DFT results

At the r2SCAN+rVV10 level, orthorhombic PuI3 (space group Cmcm, #63) (remark: the magnetic order is undecided) shows a maximum on-site magnetic moment of 4.93 μ_B and a spontaneous magnetization of 0.39 T.
At the r²SCAN level, tetragonal Ti8Nb2CrSb5 (space group I422, #97) shows a maximum on-site magnetic moment of 2.62 μ_B, a spontaneous magnetization of 0.00 T, an absolute spin polarisation at the Fermi level of 0.00 % and an energy advantage of parallel spin alignment over the best alternative arrangement of -53 meV per magnetic atom.